Calculated properties

formula	space group	system	theory	remark	result
Cs2N2Cl	C2/m	-	vdW-DF3-opt2	the magnetic order is undecided	largest atomic moment 0.02 μB; magnetisation 0.01 T; size of the spin polarisation at Fermi level 6 %
tetragonal Y₃CaSe₄	No. 139	-	r²SCAN+rVV10	-	energy of formation -2.1 eV per atom
orthorhombic CdMg₂Se₃	No. 36	-	r2SCAN	-	shear modulus 16 GPa; Young's modulus 44 GPa
orthorhombic CrPb₃O₆	No. 36	-	r2SCAN	without LO-TO splitting	top optical phonon 936 cm⁻¹
Cd3ZnSe4	P-43m	-	AMSET without the carriers' screening of phonons (r²SCAN's bands fitted to HSE06's, with spin-orbit coupling)	-	mobility of electrons at 600 K by AMSET 161 cm²/(V s); peak power factor with electrons at 600 K by AMSET 3.9 μW/(cm K²); Seebeck coefficient with 10¹⁹ electrons per cm³ at 600 K by AMSET -143 μV/K; peak figure of merit with electrons at 600 K for an assumed lattice 0.20; mobility of electrons at 600 K by AMSET along the second-best axis 161 cm²/(V s); rate at which polar phonons scatter electrons in the pure crystal at 600 K 78.4 per ps
orthorhombic CuBaO₂	No. 63	-	r2SCAN	-	calculated least direct gap 1.01 eV
MnFe3O5	Cmcm	gap: HSE06, wavelength: 279, period: 113, width: 34, height: 169	Meep, on r²SCAN+U with the gap of HSE06	-	wire-grid extinction ratio at 279 nm 22.7 dB; wire-grid transmittance at 279 nm 50 %
rhombohedral VTiO₃	No. 161	-	r²SCAN with the gap of HSE06, with independent particles	-	film's extinction coefficient k at 365 nm 0.09; film's refractive index n at 365 nm 1.31
cubic Al₂Nb₃N (211) surface	No. 213	-	r2SCAN	-	surface energy 2.3 J/m²
monoclinic Gd2O3	C2/m	-	r2SCAN	-	free path beyond which half of the heat is carried at 300 K by the Boltzmann equation in r2SCAN 22.5 nm; share of the heat-carrying phonons' scattering that is by four-phonon collisions at 300 K by the Boltzmann equation in r2SCAN 14.6 %
Zr3P	P42/n	(130) surface	r2SCAN	-	surface energy 1.9 J/m²
La4SnTe3	Cmmm	-	r2SCAN	-	energy of formation -1.7 eV per atom